Computed values

Ga vacancy with added H near the interface of amorphous SiO2 on amorphous InGaZnO4 (model 2), depth in a-InGaZnO₄ = 2.4 Å, relative to interface 1 / HSE06 (remark: one site in one model; includes a wider rearrangement of the stack; not checked against measurements) / passivation reaction energy referenced to H₂ molecules, with the Fermi level at mid-gap of amorphous InGaZnO₄ (negative = exothermic): -1.98 eV